amorphous InGaZnO_x (In/Ga/Zn molar ratio 1/3/6), O atom (bonded to 2 Ga and 1 Zn; 1.85 Å from the defect) at interstitial H (charge +1; as a hydroxyl; nearest metals Zn at 2.4 Å, Zn at 2.4 Å, Zn at 2.5 Å, In at 2.8 Å and Ga at 2.8 Å)
functional: LAK on r2SCAN geometries
remark: such values missed their lab check; a learned potential made the glass; includes a lasting rearrangement of the glass
¹⁷O quadrupole coupling constant (C_Q): 3.45 MHz

amorphous gallium zinc oxide with an atomic Ga:Zn ratio of 1:5, O atom (bonded to 4 Zn; 2.77 Å from the defect) at an O vacancy holding two H (charge +2; as one H on metal and a hydroxyl; the missing O was bonded to 4 Zn; nearest metals Zn at 1.9 Å, Zn at 2.0 Å, Zn at 2.4 Å, Zn at 2.7 Å and Zn at 3.5 Å)
functional: HSE06 on r2SCAN geometries
remark: such values missed their lab check; a learned potential made the glass
¹⁷O quadrupole coupling constant (C_Q): 4.36 MHz

amorphous InGaZnO_x (In/Ga/Zn molar ratio 10/1/1), O atom (bonded to 3 In; 2.66 Å from the defect) at an O vacancy (charge 0; the missing O was bonded to 3 In and 1 Zn; nearest metals In at 2.1 Å, In at 2.1 Å, Zn at 2.6 Å, In at 2.9 Å and Zn at 3.7 Å)
functional: r²SCAN
remark: such values missed their lab check; a learned potential made the glass
¹⁷O quadrupole coupling constant (C_Q): 4.74 MHz
quadrupolar asymmetry parameter ηQ: 0.18

amorphous indium zinc oxide with an atomic In:Zn ratio of 1:5, O atom (bonded to 4 Zn; 3.59 Å from the defect) at interstitial H (charge +1; as a hydroxyl; nearest metals Zn at 2.2 Å, Zn at 2.4 Å, Zn at 2.4 Å, Zn at 2.7 Å and In at 2.7 Å)
functional: HSE06 on r2SCAN geometries
remark: such values missed their lab check; a learned potential made the glass; includes a lasting rearrangement of the glass
¹⁷O quadrupole coupling constant (C_Q): 2.92 MHz

amorphous InGaZnO_x (In/Ga/Zn molar ratio 2/3/1), O atom (bonded to 2 In, 1 Ga and 1 Zn; 2.90 Å from the defect) at interstitial H (charge -1; as H on metal; nearest metals In at 1.8 Å, Ga at 1.9 Å, In at 2.5 Å, Zn at 2.6 Å and In at 3.2 Å)
functional: r²SCAN
remark: such values missed their lab check; a learned potential made the glass; usually not the lowest form at this charge; the sign means little, as η is near 1
¹⁷O quadrupole coupling constant (C_Q): 2.79 MHz
quadrupolar asymmetry parameter ηQ: 0.92

amorphous indium gallium oxide with an atomic In:Ga ratio of 1:2, O atom (bonded to 2 Ga; 3.24 Å from the defect) at interstitial H (charge -1; as a hydroxyl; nearest metals Ga at 2.4 Å, In at 2.6 Å, Ga at 2.7 Å, Ga at 2.8 Å and Ga at 3.1 Å)
functional: LAK on r2SCAN geometries
remark: such values missed their lab check; a learned potential made the glass; metals trap two of the electrons, and in HSE06 such forms are almost never as stable as charge +1; includes a lasting rearrangement of the glass
¹⁷O quadrupole coupling constant (C_Q): -5.64 MHz

amorphous In-Ga-Zn oxide (In:Ga:Zn = 1:4:1), O atom (bonded to 1 In and 3 Ga; 3.34 Å from the defect) at an O vacancy holding one H (charge -1; as H on metal; the missing O was bonded to 1 In and 2 Ga; nearest metals In at 1.8 Å, Ga at 1.8 Å, Ga at 2.4 Å, Ga at 3.2 Å and Ga at 3.3 Å)
functional: HSE06 on r2SCAN geometries
remark: such values missed their lab check; a learned potential made the glass; metals trap two of the electrons, and in HSE06 such forms are almost never as stable as charge +1
¹⁷O quadrupole coupling constant (C_Q): 3.11 MHz

amorphous indium zinc oxide with an atomic In:Zn ratio of 1:2, O atom (bonded to 2 In and 2 Zn; 2.92 Å from the defect) at an O vacancy holding one H (charge -1; as H on metal; the missing O was bonded to 3 Zn; nearest metals Zn at 1.7 Å, Zn at 1.7 Å, Zn at 2.8 Å, Zn at 3.1 Å and In at 3.1 Å)
functional: r²SCAN
remark: such values missed their lab check; a learned potential made the glass; it may ionize in a larger cell; metals trap two of the electrons, and in HSE06 such forms are almost never as stable as charge +1; includes a lasting rearrangement of the glass
¹⁷O quadrupole coupling constant (C_Q): -1.98 MHz
quadrupolar asymmetry parameter ηQ: 0.84

amorphous gallium zinc oxide with an atomic Ga:Zn ratio of 1:2, O atom (bonded to 1 Ga and 3 Zn at 1.88 to 2.04 Å), pristine, quenched model 4
functional: LAK on r2SCAN geometries
remark: such values missed their lab check; a learned potential made the glass
¹⁷O quadrupole coupling constant (C_Q): -3.34 MHz

amorphous gallium zinc oxide with an atomic Ga:Zn ratio of 5:1, O atom (bonded to 3 Ga at 1.82 to 2.11 Å), pristine, quenched model 5
functional: LAK on r2SCAN geometries
remark: such values missed their lab check; a learned potential made the glass
¹⁷O quadrupole coupling constant (C_Q): 3.22 MHz

amorphous indium zinc oxide with an atomic In:Zn ratio of 5:1, O atom (bonded to 4 In; 3.56 Å from the defect) at an O vacancy holding two H (charge +2; as one H on metal and a hydroxyl; the missing O was bonded to 3 In; nearest metals In at 2.0 Å, In at 2.3 Å, In at 2.7 Å, Zn at 2.8 Å and In at 3.5 Å)
functional: LAK on r2SCAN geometries
remark: such values missed their lab check; a learned potential made the glass
¹⁷O quadrupole coupling constant (C_Q): 1.92 MHz

amorphous indium gallium oxide with an atomic In:Ga ratio of 2:1, O atom (bonded to 3 In and 1 Ga; 3.16 Å from the defect) at an O vacancy holding two H (charge +2; as one H on metal and a hydroxyl; the missing O was bonded to 2 In and 1 Ga; nearest metals Ga at 1.9 Å, In at 2.2 Å, In at 2.2 Å, In at 3.4 Å and In at 3.7 Å)
functional: LAK on r2SCAN geometries
remark: such values missed their lab check; a learned potential made the glass; the sign means little, as η is near 1
¹⁷O quadrupole coupling constant (C_Q): -2.06 MHz

amorphous In-Ga-Zn oxide (In:Ga:Zn = 2:1:3), O atom (bonded to 2 In, 1 Ga and 1 Zn; 3.35 Å from the defect) at an O vacancy holding one H (charge -1; as H on metal; the missing O was bonded to 2 In and 2 Zn; nearest metals Zn at 1.7 Å, In at 1.8 Å, Zn at 2.0 Å, In at 2.4 Å and In at 3.5 Å)
functional: HSE06 on r2SCAN geometries
remark: such values missed their lab check; a learned potential made the glass; it may ionize in a larger cell; metals trap two of the electrons, and in HSE06 such forms are almost never as stable as charge +1
¹⁷O quadrupole coupling constant (C_Q): 3.32 MHz

amorphous InGaZnO_x (In/Ga/Zn molar ratio 3/2/1), O atom (bonded to 2 In and 2 Ga; 3.82 Å from the defect) at an O vacancy holding two H (charge +2; as one H on metal and a hydroxyl; the missing O was bonded to 2 In and 2 Ga; nearest metals Ga at 1.7 Å, In at 2.3 Å, In at 2.4 Å, Ga at 2.6 Å and In at 3.5 Å)
functional: r²SCAN
remark: such values missed their lab check; a learned potential made the glass
¹⁷O quadrupole coupling constant (C_Q): -3.04 MHz
quadrupolar asymmetry parameter ηQ: 0.54

amorphous In-Ga-Zn oxide (In:Ga:Zn = 1:1:4), O atom (bonded to 1 In, 1 Ga and 1 Zn at 1.84 to 2.01 Å), defect-free, quenched sample 6
functional: r2SCAN with semicore states
remark: such values missed their lab check; a learned potential made the glass; the sign means little, as η is near 1
¹⁷O quadrupole coupling constant (C_Q): 5.07 MHz

amorphous Ga-Zn oxide (Ga:Zn = 1:1), O atom (bonded to 2 Ga and 1 Zn; 3.02 Å from the defect) at an O vacancy holding two H (charge +2; as one H on metal and a hydroxyl; the missing O was bonded to 2 Ga and 1 Zn; nearest metals Ga at 1.8 Å, Zn at 2.2 Å, Ga at 2.9 Å, Zn at 3.1 Å and Ga at 3.2 Å)
functional: r²SCAN
remark: such values missed their lab check; a learned potential made the glass
¹⁷O quadrupole coupling constant (C_Q): 5.98 MHz
quadrupolar asymmetry parameter ηQ: 0.12

amorphous InGaZnO_x (In/Ga/Zn molar ratio 5/1/3), O atom (bonded to 2 In and 1 Zn; to 3 In and 1 Zn without the defect; 2.40 Å from the defect) at interstitial H (charge -1; as a hydroxyl; nearest metals In at 2.3 Å, Zn at 2.5 Å, In at 2.5 Å, In at 2.7 Å and Zn at 3.0 Å)
functional: LAK on r2SCAN geometries
remark: such values missed their lab check; a learned potential made the glass; metals trap two of the electrons, and in HSE06 such forms are almost never as stable as charge +1; includes a lasting rearrangement of the glass
¹⁷O quadrupole coupling constant (C_Q): 4.31 MHz

amorphous indium gallium oxide with an atomic In:Ga ratio of 1:1, O atom (bonded to 1 In and 2 Ga; 2.88 Å from the defect) at an O vacancy (charge +2; the missing O was bonded to 1 In and 2 Ga; nearest metals Ga at 1.8 Å, In at 1.9 Å, Ga at 2.9 Å, Ga at 3.2 Å and In at 3.7 Å)
functional: r²SCAN
remark: such values missed their lab check; a learned potential made the glass
¹⁷O quadrupole coupling constant (C_Q): 5.57 MHz
quadrupolar asymmetry parameter ηQ: 0.20

amorphous indium gallium oxide with an atomic In:Ga ratio of 1:5, O atom (bonded to 2 In and 1 Ga; 2.53 Å from the defect) at interstitial H (charge -1; as a hydroxyl; nearest metals Ga at 2.3 Å, Ga at 2.7 Å, Ga at 2.7 Å, Ga at 2.7 Å and In at 2.8 Å)
functional: r²SCAN
remark: such values missed their lab check; a learned potential made the glass; metals trap two of the electrons, and in HSE06 such forms are almost never as stable as charge +1; includes a lasting rearrangement of the glass
¹⁷O quadrupole coupling constant (C_Q): 4.47 MHz
quadrupolar asymmetry parameter ηQ: 0.49

Ga₂O₃ in the amorphous state, O atom (bonded to 3 Ga; 2.92 Å from the defect) (the lower in coupling of 2 such) at an O vacancy holding two H (charge +2; as one H on metal and a hydroxyl; the missing O was bonded to 3 Ga; nearest metals Ga at 1.8 Å, Ga at 1.9 Å, Ga at 2.3 Å, Ga at 3.0 Å and Ga at 3.7 Å)
functional: r²SCAN
remark: such values missed their lab check; a learned potential made the glass
¹⁷O quadrupole coupling constant (C_Q): 5.63 MHz
quadrupolar asymmetry parameter ηQ: 0.24

amorphous InGaZnO_x (In/Ga/Zn molar ratio 2/1/1), O atom (bonded to 1 In and 2 Ga; 3.16 Å from the defect) at an O vacancy holding one H (charge -1; as H on metal; the missing O was bonded to 3 In and 1 Zn; nearest metals Zn at 1.7 Å, In at 1.9 Å, In at 2.0 Å, In at 2.4 Å and Ga at 3.7 Å)
functional: LAK on r2SCAN geometries
remark: such values missed their lab check; a learned potential made the glass; it may ionize in a larger cell; metals trap two of the electrons, and in HSE06 such forms are almost never as stable as charge +1
¹⁷O quadrupole coupling constant (C_Q): 4.21 MHz

amorphous InGaZnO_x (In/Ga/Zn molar ratio 2/1/2), O atom (bonded to 3 In and 1 Ga; 3.89 Å from the defect) at interstitial H (charge -1; as a hydroxyl; nearest metals Zn at 2.6 Å, In at 2.6 Å, In at 2.9 Å, In at 2.9 Å and In at 3.0 Å)
functional: HSE06 on r2SCAN geometries
remark: such values missed their lab check; a learned potential made the glass; it may ionize in a larger cell; metals trap two of the electrons, and in HSE06 such forms are almost never as stable as charge +1
¹⁷O quadrupole coupling constant (C_Q): -3.29 MHz

amorphous In-Zn oxide (In:Zn = 1:3), O atom (bonded to 1 In and 3 Zn; 2.78 Å from the defect) at an O vacancy holding one H (charge -1; as H on metal; the missing O was bonded to 1 In and 3 Zn; nearest metals Zn at 1.5 Å, Zn at 1.9 Å, In at 2.2 Å, Zn at 2.7 Å and Zn at 2.9 Å)
functional: r²SCAN
remark: such values missed their lab check; a learned potential made the glass; it may ionize in a larger cell; metals trap two of the electrons, and in HSE06 such forms are almost never as stable as charge +1
¹⁷O quadrupole coupling constant (C_Q): -2.39 MHz
quadrupolar asymmetry parameter ηQ: 0.62

amorphous In-Zn oxide (In:Zn = 2:1), O atom (bonded to 2 In and 2 Zn; 3.35 Å from the defect) at interstitial H (charge -1; as H on metal; nearest metals Zn at 1.7 Å, In at 2.1 Å, In at 3.0 Å, Zn at 3.3 Å and In at 3.9 Å)
functional: r²SCAN
remark: such values missed their lab check; a learned potential made the glass; usually not the lowest form at this charge
¹⁷O quadrupole coupling constant (C_Q): 2.69 MHz
quadrupolar asymmetry parameter ηQ: 0.33

amorphous indium gallium oxide with an atomic In:Ga ratio of 3:1, O atom (bonded to 3 In and 1 Ga; 3.26 Å from the defect) at interstitial H (charge +1; as a hydroxyl; nearest metals In at 2.4 Å, In at 2.6 Å, In at 2.6 Å, In at 2.8 Å and In at 2.9 Å)
functional: HSE06 on r2SCAN geometries
remark: such values missed their lab check; a learned potential made the glass
¹⁷O quadrupole coupling constant (C_Q): -2.57 MHz

amorphous Ga-Zn oxide (Ga:Zn = 2:1), O atom (bonded to 2 Ga and 1 Zn; 3.95 Å from the defect) at interstitial H (charge +1; as a hydroxyl; nearest metals Ga at 2.3 Å, Zn at 2.4 Å, Ga at 2.5 Å, Ga at 2.5 Å and Zn at 2.6 Å)
functional: LAK on r2SCAN geometries
remark: such values missed their lab check; a learned potential made the glass; the sign means little, as η is near 1
¹⁷O quadrupole coupling constant (C_Q): 4.55 MHz

amorphous InGaZnO_x (In/Ga/Zn molar ratio 5/1/6), O atom (bonded to 1 In, 1 Ga and 2 Zn at 1.83 to 2.35 Å), pristine, quenched model 5
functional: r2SCAN with semicore states
remark: such values missed their lab check; a learned potential made the glass
¹⁷O quadrupole coupling constant (C_Q): -3.08 MHz

amorphous InGaZnO_x (In/Ga/Zn molar ratio 3/1/1), O atom (bonded to 3 In at 2.05 to 2.09 Å), pristine, quenched model 6
functional: LAK on r2SCAN geometries
remark: such values missed their lab check; a learned potential made the glass
¹⁷O quadrupole coupling constant (C_Q): 3.50 MHz

amorphous InGaZnO_x (In/Ga/Zn molar ratio 3/1/2), O atom (bonded to 2 In and 2 Zn; 3.25 Å from the defect) at an O vacancy (charge 0; the missing O was bonded to 3 In and 1 Ga; nearest metals In at 1.5 Å, Ga at 1.8 Å, In at 2.3 Å, In at 2.4 Å and Zn at 3.0 Å)
functional: LAK on r2SCAN geometries
remark: such values missed their lab check; a learned potential made the glass; it may ionize in a larger cell
¹⁷O quadrupole coupling constant (C_Q): 1.43 MHz